methylated amorphous SiO2 (a model of SiOCH), with 2.8 Si-CH3 and 1.4 OH per nm², tetrakis(dimethylamido)molybdenum adsorbed, 1.45 nm² cell | r2SCAN+rVV10 (remark: one patch of a glass that a learned potential made; the slab may have a lower form) | Δμz of the cell on adsorption, with z along the outward normal and positive meaning positive end outward: 0.41 e Å | vibrational zero-point term in the adsorption energy: 0.03 eV | harmonic adsorption entropy at 250 °C and 1 bar: -202 J/(mol K)